Simulation summary

With r²SCAN, we obtain for a neutral tellurium monovacancy (V_Te) in RbCs3Te2 (P-4m2) (simulation box of 24 atoms) an average outward displacement of the defect's nearest neighbors of 0.095 angstrom and a maximum atomic displacement in the host lattice of 0.198 angstrom.